monoclinic WNiO₄, Bi_Ni center, 1 of 4 replaced by PBEsol (remark: not the ground state) → substitution energy E_sub 0.16 eV
La4Pd2Ag5 (space group P2/m), (001) surface, 8.9 Å film by vdW-DF-cx → work function Φ 3.49 eV